Simulation summary

## hydrogenated amorphous silicon carbide (SiC:H) with 42% H (modelled as Si40C44H60), reaction Si-CH3 + NH3 → Si-NH2 + CH4 of one molecule with one Si-CH3 bond, at one 1.86 Å bond picked for a low product, with the attacked Si bonded to 4 C, and the leaving C to 3 H and 1 Si at angles of 107°, 113° and 114° to the bond, before the molecule comes
r2SCAN+rVV10 results
remark: the glass is a bond-switching model
Bader charge of the attacked Si: 2.75 e
Bader charge of the leaving C: -0.76 e

## hydrogenated amorphous silicon carbonitride (SiCN:H) with 39% H (modelled as Si36N22C28H54), reaction Si-H + HBr → Si-Br + H2 of one molecule with one Si-H bond, at one 1.5 Å bond picked for a low transition state, with the attacked Si bonded to 1 H, 2 N and 1 C, and the leaving H to 1 Si, in the product
r2SCAN+rVV10 results
remark: the glass is a bond-switching model
Bader charge of the attacked Si: 2.92 e
Bader charge of the molecule's Br: -0.72 e